DFT results

Formula, Symmetry, Functional, Remark, Formation energy [eV/atom]
TiAsI, P3m1, r²SCAN, doubtful: it includes the strain energy of another functional's geometry, -0.76
Sr2HfTiO6, I4/m, GGA-PBE, -, -3.29